First-principles data

Within HSE06, Ga1 In4 P3 Sb2 in Imm2, #44 is found to have an electron effective mass of 0.05 m₀.

Within HSE06+D3(BJ), AsSeCl in P21/m is found to have an electron effective mass of 0.49 m₀.

Within MS0, Ba3 O1 Se2 in P-3m1, #164 is found to have an electron effective mass of 0.47 m₀.

Hf1 S5 Te1 Ti1 Zr1 in P1, #1 was studied in rVV10 (remark: doubtful), where its electron effective mass equals 0.69 m₀.

Br4 Hg1 Pb2 in C2/m, #12 was studied in r2SCAN, where its electron effective mass equals 0.27 m₀.

Within r²SCAN+D3(BJ)-ATM, As1 Br1 Se1 in P2_1/m, #11 (remark: doubtful) is found to have an electron effective mass of 0.51 m₀.

Within PBEsol, Ba4 Si1 Sn1 Te8 in Pm, #6 is found to have an electron effective mass of 0.48 m₀.

Within r2SCAN, Cd1 Mg1 S6 Si2 in R3, #146 is found to have an electron effective mass of 0.52 m₀.

Ag2 Mg1 Se4 Si1 in I-4, #82 was studied in r2SCAN, where its electron effective mass equals 0.17 m₀.

Br1 Cl5 Cs2 Pb2 in Amm2, #38 was studied in r²SCAN+SOC, where its electron effective mass equals 0.25 m₀.

Within LDA, K2TlGaSe6 in Cm (remark: doubtful: the gap is so narrow that the bands may be inverted) is found to have an electron effective mass of 0.27 m₀.

Within HSE06+D3(BJ), Br1 Cl1 V1 in P3m1, #156 (remark: not the ground state) is found to have an electron effective mass of 0.84 m₀.